Simulation summary

a-Ga2O3, O atom (neighbours Ga at 1.87 Å (which has 4 O), Ga at 1.88 Å (5 O), Ga at 1.99 Å (4 O); 2.6 Å from the defect) at an O vacancy holding one H (charge 0; as H on metal; the missing O was bonded to 3 Ga; nearest metals Ga at 1.5 Å, Ga at 1.7 Å, Ga at 2.7 Å, Ga at 2.8 Å and Ga at 3.4 Å) / HSE06 on r2SCAN geometries (remark: not checked against measurements; a learned potential made the glass; this form is never the stable one in HSE06) / isotropic ¹⁷O hyperfine coupling: -70.5 MHz / principal ¹⁷O hyperfine value (smallest in size): -62.7 MHz / principal ¹⁷O hyperfine value (middle in size): -62.9 MHz / principal ¹⁷O hyperfine value (largest in size): -85.9 MHz
amorphous InGaZnO4 of low density (4.75 g/cm³), O atom (neighbours In at 2.00 Å (which has 4 O), In at 2.02 Å (4 O); 1.95 Å from the defect) with the most spin in its sphere at an O vacancy holding one H (charge 0; as H on metal; the missing O was bonded to 3 In; nearest metals In at 2.2 Å, In at 2.3 Å, In at 2.4 Å, Zn at 3.2 Å and In at 3.7 Å) / LAK on r2SCAN geometries (remark: not checked against measurements; a learned potential made the glass; it may ionize in a larger cell; this form is never the stable one in HSE06) / isotropic ¹⁷O hyperfine coupling: -48.0 MHz / principal ¹⁷O hyperfine value (smallest in size): -15.0 MHz / principal ¹⁷O hyperfine value (middle in size): -16.0 MHz / principal ¹⁷O hyperfine value (largest in size): -112 MHz
a-Ga-Zn-O (cation ratio Ga:Zn = 5:1), O atom (neighbours Ga at 1.86 Å (which has 5 O), Ga at 1.87 Å (3 O), Ga at 1.87 Å (4 O); 2.99 Å from the defect) at an O vacancy with one H 2.3 Å away (charge 0; as H on metal; the missing O was bonded to 3 Ga; the metals nearest to the vacant site are Ga at 1.8 Å, Ga at 2.0 Å, Ga at 2.2 Å, Ga at 3.1 Å and Zn at 3.4 Å) / r2SCAN meta-GGA (remark: not checked against measurements; a learned potential made the glass; this form is never the stable one in HSE06) / isotropic ¹⁷O hyperfine coupling: -51.1 MHz / principal ¹⁷O hyperfine value (smallest in size): -43.5 MHz / principal ¹⁷O hyperfine value (middle in size): -43.8 MHz / principal ¹⁷O hyperfine value (largest in size): -66.1 MHz
amorphous In-Ga-Zn oxide (In:Ga:Zn = 1:3:6), O atom (neighbours Zn at 2.03 Å (which has 4 O), Zn at 2.03 Å (4 O), In at 2.14 Å (5 O), In at 2.19 Å (4 O); 3.0 Å from the defect) at an O vacancy holding one H (charge 0; as H on metal; the missing O was bonded to 3 In and 1 Zn; nearest metals Zn at 2.3 Å, In at 2.3 Å, In at 2.3 Å, In at 2.6 Å and In at 3.0 Å) / r2SCAN meta-GGA (remark: not checked against measurements; a learned potential made the glass; it may ionize in a larger cell; this form is never the stable one in HSE06) / isotropic ¹⁷O hyperfine coupling: -173 MHz / principal ¹⁷O hyperfine value (smallest in size): -165 MHz / principal ¹⁷O hyperfine value (middle in size): -165 MHz / principal ¹⁷O hyperfine value (largest in size): -190 MHz
amorphous mixed oxide of indium, gallium and zinc in the atomic proportions 1:4:1, O atom (neighbours Ga at 1.84 Å (which has 4 O), Ga at 1.84 Å (3 O), Ga at 1.95 Å (6 O); 2.94 Å from the defect) at an O vacancy with one H 3.7 Å away (charge 0; as H on metal; the missing O was bonded to 3 Ga; the metals nearest to the vacant site are Ga at 1.5 Å, Zn at 2.1 Å, Ga at 2.6 Å, Ga at 3.1 Å and In at 4.0 Å) / LAK on r2SCAN geometries (remark: not checked against measurements; a learned potential made the glass; this form is never the stable one in HSE06) / isotropic ¹⁷O hyperfine coupling: -50.1 MHz / principal ¹⁷O hyperfine value (smallest in size): -35.8 MHz / principal ¹⁷O hyperfine value (middle in size): -36.2 MHz / principal ¹⁷O hyperfine value (largest in size): -78.3 MHz